Calculated properties

Calculations on Sn on the Si site (Sn_Si) in alpha-quartz SiO2 (space group P3_221, trigonal) (net spin 0 μB at charge 0 and 1 μB at charge -1) with r²SCAN (remark: the same atoms are lower as another defect; such values missed their lab check) yield a Franck–Condon relaxation energy in charge state 0 after a vertical transition from charge state -1 of 1.98 eV and a Franck–Condon relaxation energy in charge state -1 after a vertical transition from charge state 0 of 1.45 eV.